Calculated properties

* monoclinic BaAuN (C2/m, monoclinic): r²SCAN+rVV10 volume 24 Å^3/atom
* Mn6Si5 (Ibam): r2SCAN volume 12 Å^3/atom
* tetragonal LiYPb2 (P4/mmm, tetragonal): r2SCAN density of states at the Fermi level 0.39 per eV per atom
* orthorhombic ZrV3C (Pnma, orthorhombic): r2SCAN volume 13 Å^3/atom
* monoclinic ordered GeSe1.5S0.5 (Cm, monoclinic): r²SCAN+rVV10 (remark: elastically unstable) crystallographic density Dx 4.05 g/cm^3
* YScIn2 (P4/mmm): r2SCAN L* value 76, CIE a* -2, CIELAB b* -1, C* (CIELAB color) 2
* hexagonal BaCu2Zn3 (P6/mmm, hexagonal): r2SCAN density of states at the Fermi level 0.50 per eV per atom
* monoclinic niobium dioxide (P21/c, monoclinic): r2SCAN d ln μ/d ln V of the magnetic moment μ 2.70, bulk modulus 228 GPa [experiment: NbO2 (tetragonal, I41/a): bulk modulus = 235.42 GPa (296 K, adiabatic, Hill average from single-crystal constants, ultrasonic pulse)]
* orthorhombic Am4O3Br4 (Pmm2, orthorhombic): r²SCAN+rVV10 total magnetic moment per atom 2.4 μ_B/atom
* orthorhombic Hf3CoC (Cmcm, orthorhombic): r2SCAN unsigned on-site spin magnetic moment (Co, w/ SOC) 0.93 μB
* C9H6FNO3S (P-1): r²SCAN+rVV10 shifted to the HSE06 gap static refractive index n(0) 1.80, optical dielectric constant 3.22, n(589 nm) 1.85, birefringence Δn at long wavelengths 0.436, refractive-index anisotropy at 589 nm 0.503, Abbe's number 20
* monoclinic Li3Fe3CrO8 (C2/m, monoclinic): HSE06 calculated E_gap 2.0 eV
* AuSn3Te2 (I4/mmm): r²SCAN+rVV10 formation energy from the elements -0.2 eV per atom
* tetragonal ScZrTa2C4 (I4/mmm, tetragonal): r2SCAN density of states at the Fermi level 0.19 per eV per atom
* triclinic BaSbF7 (P-1, triclinic), antimony-121 Mössbauer spectra: r2SCAN Sb Mössbauer isomer shift with respect to InSb 10.05 mm/s, electric quadrupole interaction parameter eQV_zz for antimony 0.50 mm/s, Vzz(Sb) -1.13 ×10²¹ V/m², ηQ(Sb) 0.62
* tetragonal AgCu2VSe4 (P-42m, tetragonal): r2SCAN bulk modulus K 33 GPa